Computed values

Calculations on the Ge_Ga-V_Ga complex in gallium mononitride (charge +1, spin 3/2, about C1 symmetry, nucleus: Ga with 4 N at 1.92 to 1.97 Å, 5.18 Å from the atom with the most spin) with PBEsol on HSE06 geometries (remark: the ground state is unsure; the isotropic part lacks core polarization) yield an isotropic hf interaction constant a of ⁶⁹Ga of -31.2 MHz and a Ga-69 dipolar hyperfine constant A_dip (A∥ = A_iso + 2A_dip) of -0.63 MHz.
Calculations on the Oᵢ-Oᵢ complex in monoclinic gallium sesquioxide (charge -1, spin 1/2, about Ci symmetry, nucleus: Ga with 5 O at 1.84 to 1.98 Å, 1.97 Å from the atom with the most spin, mean of 2 alike) with HSE06 (remark: this charge is never the stable one; the isotropic part lacks core polarization) yield an isotropic hf interaction constant a of ⁶⁹Ga of -33.6 MHz and a Ga-69 dipolar hyperfine constant A_dip (A∥ = A_iso + 2A_dip) of -0.67 MHz.
With HSE06, we obtain for the V_In defect in indium gallium zinc oxide in P2/m (Ga and Zn ordered in rows, charge -1, spin 1, on the In site with 6 O at a mean 2.19 Å, about C2h symmetry, nucleus: Ga with 5 O at 1.87 to 2.17 Å, 3.7 Å from the atom with the most spin, mean of 4 alike) (remark: this charge is never the stable one; the isotropic part lacks core polarization) an isotropic hf interaction constant a of ⁶⁹Ga of -1.46 MHz and a Ga-69 dipolar hyperfine constant A_dip (A∥ = A_iso + 2A_dip) of 0.20 MHz.